Computed values

Crystal; Space group; Case; Method; Remark; Result
BaRuAs; P4/nmm, no. 129; at the lattice parameters of BaRuP; hybrid DFT (HSE06); -; theoretical band-gap energy 0.00 eV
K3AgCl4; Cmmm, no. 65; at the lattice parameters of K3NaCl4; DFT (r2SCAN); -; "average nearest-neighbor distance 2.988 Å; average distance from the Ag site to its 6 nearest neighbors 2.918 Å"
Hf5BN4; I4/m, no. 87; under an applied pressure of 6 GPa; OFR2; -; atomic volume 11.6 Å^3/atom
Pb2Nb2O7; C2/m, no. 12; -; DFT (r2SCAN); doubtful; reciprocal of the direction-averaged inverse hole effective mass 0.972 m0
STe2; Fmmm, no. 69; -; SCAN; doubtful: it includes the strain energy of another functional's geometry; heat of formation 0.16 eV/atom
HfZrNiS4; Cm, no. 8; -; DFT (PBEsol); -; bulk modulus 80 GPa
Cs3TaTe2Po2; Fmm2, no. 42; -; DFT (PBEsol); without LO-TO splitting; highest-frequency Γ mode without LO–TO splitting 218 cm^-1
HgGaAlTeS2Se; P1; -; TASK; -; theoretical band-gap energy 2.12 eV